DFT results

Formula	Symmetry	System	Theory	Result
Al2Ni2ScSi	P-62m, no. 189	-	r²SCAN	density 4.78 g/cm^3; energy above the lowest-energy combination of other phases 88 meV per atom; atomisation energy per atom 4.86 eV/atom; density of states at the Fermi energy 0.42 per eV per atom
VTe	P63/mmc	-	r2SCAN+rVV10	maximum magnetic moment on an individual atom 2.59 μB; saturation magnetization 0.00 T; energy change from FM to the most stable non-FM ordering -130 meV per magnetic atom
Pd5Te4	P321, no. 150	-	r2SCAN+rVV10	volume per atom 22.6 Å^3/atom
Sr3Y2Sb4	P-3m1	-	r²SCAN	magnetization M 0.05 μ_B/atom
SnGd2O4	P21/m, no. 11	-	r2SCAN+rVV10	magnetization M 0.00 μ_B/atom
MgCu2GeSe4	Pmn21, no. 31	-	r2SCAN+rVV10	density 5.02 g/cm^3; atomisation energy per atom 3.68 eV/atom
BiCsTe2	R-3m, no. 166	-	HSE06	calculated lowest direct bandgap 1.85 eV; calculated band gap with SOC 0.79 eV
IrAu2O3	Pm, no. 6	-	r²SCAN	volume per atom 14.4 Å^3/atom
BeMo2CN2	R3m	-	r²SCAN	formation energy from the elements -0.63 eV/atom
AuCa6O8	I4/mmm, no. 139	-	r²SCAN	bulk modulus B_0 106 GPa
ZrCo2Ag	P3	-	r²SCAN	density 8.81 g/cm^3; energy above the lowest-energy combination of other phases 76 meV per atom; atomisation energy per atom 4.61 eV/atom; density of states at the Fermi energy 0.59 per eV per atom
Ru2Ti3O10	P42/mnm, no. 136	-	r2SCAN+U	formation energy from the elements -2.46 eV/atom
VLa2Te4	Pnma, no. 62	-	r2SCAN+rVV10	maximum magnetic moment on an individual atom 2.61 μB; saturation magnetization 0.00 T; energy change from FM to the most stable non-FM ordering -23 meV per magnetic atom
Mn3Ni2Mg3O8	C222, no. 21	(201)-oriented surface	r2SCAN+U	surface energy σ 1.83 J/m^2
AlLa2O4	I4/mmm, no. 139	-	r²SCAN	formation energy from the elements -3.39 eV/atom
AuCoCuSe3	P21/m, no. 11	-	r2SCAN+rVV10	magnetization M 0.00 μ_B/atom